* Au/AlAs(001) Schottky contact: r²SCAN interfacial energy 0.390 J/m^2
* Cu13Ag7 in P1: r²SCAN shear modulus G 33 GPa, elastic modulus 91 GPa
* Au(100) (Fm-3m)/Ca4As2O(001) (I4/mmm) stack: r²SCAN+rVV10 minimum interfacial distance 2.69 Å, interface dipole Δ 2.30 eV
* AlAs/In0.25Al0.75As0.3125P0.6875 (substrate: GaAs(110)): HSE06 with spin–orbit coupling conduction band discontinuity ΔEc (positive if higher in In0.25Al0.75As0.3125P0.6875) -0.0343 eV, valence band discontinuity ΔEv (positive if higher in AlAs) 0.136 eV, calculated bandgap of AlAs 1.97 eV, calculated bandgap of In0.25Al0.75As0.3125P0.6875 2.07 eV
* Ba3Ta2O8 in R-3m: r²SCAN volumetric mass density 6.59 g/cm3, energy relative to competing phases 51 meV per atom, E_coh 6.68 eV/atom
* InSe(0001) (R3m)/ZrGeO4(001) (I41/a) stack: r²SCAN+rVV10 interfacial work of separation 0.292 J/m^2, minimum interfacial distance 3.19 Å, interface dipole Δ -0.0406 eV
* Pm-3m ScPt(110) on I-42d CdSnP2(110): r²SCAN+rVV10 (remark: this method failed a lab check: work of separation) interfacial work of separation 2.01 J/m^2
* P63/mmc Pt2B(0001) on Cm ScAl3N4(010) [wurtzite (11-20)], fit 2: r²SCAN+rVV10 with HSE06 band edges (remark: this method failed a lab check: a barrier's change between two metals on one substrate) barrier height ΦBn 2.72 eV, barrier height ΦBp 2.32 eV
* SnS2(0001) (P-3m1)/Ca2SnO4(010) (Pbam) stack: r²SCAN+rVV10 interfacial work of separation 0.485 J/m^2, minimum interfacial distance 2.90 Å, interface dipole Δ 1.08 eV
* Al/AlAs(110) Schottky contact: r²SCAN interfacial energy 1.11 J/m^2
* a-Al0.9Lu0.1O1.5 deposited on GaN: r²SCAN (remark: a learned potential made the glass) ρ (insulator) 3.74 g/cm3, ε∞ of the gate dielectric 2.77
* TaS2(0001) (P63/mmc)/Hf3Al3C5(0001) (P63/mmc) stack: r²SCAN+rVV10 interfacial work of separation 3.15 J/m^2, minimum interfacial distance 2.30 Å, junction contact potential 2.87 eV
* β-Al0.25In0.5Ga1.25O3/β-Ga1.75Al0.25O3 (substrate: β-Ga2O3(010)): a dielectric-dependent hybrid with spin–orbit coupling (remark: this method failed a lab check: barrier for holes) valence band discontinuity ΔEv (positive if higher in β-Al0.25In0.5Ga1.25O3) 0.121 eV
* Ba3W2O9(01-12) (R-3c)/InP(110) (F-43m) stack: r²SCAN+rVV10 interfacial work of separation 0.611 J/m^2, minimum interfacial distance 2.31 Å, interface dipole Δ -1.31 eV
* Cd0.9375Zn0.0625Se/Cd0.5Mg0.5Se0.625Te0.375 (substrate: Zn0.125Cd0.875Se(001)): HSE06 with spin–orbit coupling conduction band discontinuity ΔEc (positive if higher in Cd0.5Mg0.5Se0.625Te0.375) 0.696 eV, valence band discontinuity ΔEv (positive if higher in Cd0.9375Zn0.0625Se) -0.203 eV, calculated bandgap of Cd0.9375Zn0.0625Se 1.41 eV, calculated bandgap of Cd0.5Mg0.5Se0.625Te0.375 1.90 eV
* β-AlGaO3/β-In0.25Al0.75GaO3 (substrate: β-Ga2O3(010)): a dielectric-dependent hybrid with spin–orbit coupling conduction band discontinuity ΔEc (positive if higher in β-In0.25Al0.75GaO3) -0.549 eV, calculated bandgap of β-AlGaO3 6.12 eV, calculated bandgap of β-In0.25Al0.75GaO3 5.54 eV
* Zr(0001) (P63/mmc)/SrHCl(001) (P4/nmm) stack: r²SCAN+rVV10 minimum interfacial distance 2.64 Å, interface dipole Δ 1.19 eV
* Au(001) coating on HfO2(111) (baddeleyite structure): r²SCAN+rVV10 interfacial separation 2.03 Å
* P63/m LaBr3(10-10) on P63/mmc GaS(0001): r²SCAN+rVV10 interfacial work of separation 0.145 J/m^2, minimum interfacial distance 3.46 Å, interface dipole Δ 0.0938 eV
* CaO(100) (Fm-3m)/Pb3O4(100) (Pbam) stack: r²SCAN+rVV10 interfacial work of separation 0.692 J/m^2, minimum interfacial distance 2.40 Å, interface dipole Δ -0.623 eV
* Fm-3m Pt(111) on P21/c Co2Al9(101), fit 2: r²SCAN+rVV10 interfacial work of separation 4.40 J/m^2, minimum interfacial distance 2.35 Å, junction contact potential 1.69 eV
* In0.5Al0.125Ga0.375Sb/AlSb (substrate: AlSb(001)): HSE06 with spin–orbit coupling conduction band discontinuity ΔEc (positive if higher in AlSb) 0.568 eV, valence band discontinuity ΔEv (positive if higher in In0.5Al0.125Ga0.375Sb) 0.510 eV, calculated bandgap of In0.5Al0.125Ga0.375Sb 0.465 eV, calculated bandgap of AlSb 1.54 eV
* SrMg2Bi2(0001) (P-3m1) on a SiO2(01-11) (P3221) substrate, coincidence cell 2: r²SCAN+rVV10 with HSE06 band edges valence band discontinuity ΔEv (positive if higher in SrMg2Bi2) 5.31 eV, conduction band discontinuity ΔEc (positive if higher in SrMg2Bi2) -1.99 eV
* TiN(100) (Fm-3m)/RbTmS2(10-14) (R-3m) stack: r²SCAN+rVV10 (remark: this method failed a lab check: work of separation) interfacial work of separation 0.721 J/m^2
* V2AlC(0001) (P63/mmc) on a ZrO2(110) (Fm-3m) substrate: r²SCAN+rVV10 with HSE06 band edges (remark: this method failed a lab check: a barrier's change between two metals on one substrate) barrier height ΦBn 0.518 eV, barrier height ΦBp 4.48 eV
* Ge0.96875Si0.03125/Ge0.375Si0.625 (substrate: Ge0.9Sn0.1(001)): HSE06 with spin–orbit coupling conduction band discontinuity ΔEc (positive if higher in Ge0.375Si0.625) -0.500 eV, valence band discontinuity ΔEv (positive if higher in Ge0.96875Si0.03125) 0.282 eV, calculated bandgap of Ge0.96875Si0.03125 0.548 eV, calculated bandgap of Ge0.375Si0.625 0.330 eV
* NiAl(110) (Pm-3m)/PtSe2(0001) (P-3m1) stack: r²SCAN+rVV10 interfacial work of separation 1.05 J/m^2, minimum interfacial distance 2.32 Å, junction contact potential -0.0279 eV
* WSe2(0001) (P63/mmc)/SrBi2Ta2O9(110) (Cmc21) stack: r²SCAN+rVV10 interfacial work of separation 0.380 J/m^2, minimum interfacial distance 2.82 Å, interface dipole Δ -0.120 eV
* Ni solute in Cu at 900 K: r²SCAN ΔG_seg (bulk → GB) -0.070 eV, minimum segregation energy -0.027 eV, volume change per solute atom -1.34 Å^3
* AlAs(110) (F-43m)/InGaO3(11-20) (P63/mmc) stack: r²SCAN+rVV10 interfacial work of separation 1.74 J/m^2, minimum interfacial distance 1.72 Å, interface dipole Δ 1.39 eV
* Mo3Si(100) (Pm-3n)/Nb3Se4(10-10) (P63/m) stack: r²SCAN+rVV10 interfacial work of separation 2.23 J/m^2, minimum interfacial distance 2.57 Å, junction contact potential 0.473 eV
* Sn(100) coating on NaCl(110) (rock salt type): r²SCAN+rVV10 (remark: this method failed a lab check: a work of adhesion's change between two substrates) interfacial work of separation 0.310 J/m^2, adhesion work (no more than twice the surface energy of the metal) 0.314 J/m^2, equilibrium contact angle 118 deg